Simulation summary

compound, symmetry, functional, distance to the next valence band [eV]
beryllium dibromide, Ibam, r2SCAN+rVV10, 0.32
ordered NaInTe1.5S0.5, C2, r2SCAN+rVV10, 0.37
silver gallium telluride (AgGa5Te8), P-42m, r2SCAN+rVV10, 0.00
RbSrPSe4, P2_1/m, r2SCAN+rVV10, 0.12